## CsIn$_2$AcBr$_6$ (R3, rhombohedral)
r²SCAN+rVV10 results
mean electron effective mass: 1.30 electron masses

## Tl$_2$PaI$_2$Br$_4$ (C2/m, monoclinic)
r²SCAN+rVV10 shifted to the HSE06 gap results
refractive index at 589 nm (along b): 2.01
refractive index at 589 nm (nearly perpendicular to the bc plane): 2.03
refractive index at 589 nm (at 9° from c): 2.04